Calculated properties

copper germanium sulfide(100) (Cmc2_1), d_slab = 11.0 Å
functional: r2SCAN
surface formation energy: 0.29 J/m2